| compound | symmetry | method | remark | formation energy per atom [eV per atom] |
|---|---|---|---|---|
| monoclinic Ga2TeSe4 | C2/m, #12 | vdW-DF3-opt2 | doubtful: it includes the strain energy of another functional's geometry | -0.39 |
| cubic RuVCoGa | F-43m, #216 | RPA@PBEsol | doubtful: it includes the strain energy of another functional's geometry | -0.35 |
| In2GaAs3 | Immm | MS-PBEl | doubtful: it includes the strain energy of another functional's geometry | -0.01 |
| As8S9 | R-3m | PET-MAD-S 1.6 (machine-learned potential) | doubtful: it includes the strain energy of another functional's geometry | -0.06 |
| trigonal La2SiBr2 | P-3m1, #164 | HSE06+D3(BJ) | - | -1.73 |
| Sc2Ge2O5 | P-3m1 | DFT (PBEsol) | doubtful: it includes the strain energy of another functional's geometry | -2.23 |
| trigonal RaIrPtSe6 | P312, #149 | HSE06 hybrid DFT | doubtful: it includes the strain energy of another functional's geometry | -0.50 |
| tetragonal CaB2S4 | I4/m, #87 | DFT (PBEsol) | - | -0.91 |
| CsCl-type LaIn | Pm-3m, #221 | RPA@r2SCAN | - | -0.55 |
| tetragonal CoCuAl3 | I4mm, #107 | RPA@r2SCAN | - | -0.23 |
| Pt2PdSe6 | P-31c | HSE06+D3(BJ) | doubtful: it includes the strain energy of another functional's geometry | -0.40 |
| PbMg2Se2Te | P3m1 | DFT (PBEsol) | - | -0.87 |
| rhombohedral Pb4SnSe5 | R-3m, #166 | DFT (PBEsol) | - | -0.52 |
| rhombohedral ordered AlP0.8As0.2 | R-3m, #166 | HSE06 hybrid DFT | - | -0.36 |
| Sn4Si9C | Cm | r2SCAN+SOC | doubtful: it includes the strain energy of another functional's geometry | 0.25 |
| tetragonal PbCd4Se2Te3 | I-4m2, #119 | PET-OMat-S (machine-learned potential) | - | -0.45 |